ZrScN [P$\bar{6}$m2] by r²SCAN+D3(BJ)-ATM → energy of formation -1.43 eV/atom
In$_2$ScYN$_4$ [R$\bar{3}$m], +1.6% [0001] uniaxial strain, lateral dimensions fixed by HSE06 hybrid DFT → calculated band gap 2.94 eV
zinc-blende BeS [F-43m], at 3 GPa by MACE-MPA-0 (machine-learned potential) → volume 14.0 Å³/atom
SbAl$_2$B$_2$As$_5$ [R3m] by MACE-MPA-0 (machine-learned potential) → energy of formation 0.09 eV/atom